wurtzite GaN, Ta diffusing interstitially, path: the lowest for long-range travel within one plane, charge +2 by PBEsol (remark: a rival form or path lies close; not checked against measurements) => volume of migration, defined as +∂Em/∂p 1.8 Å^3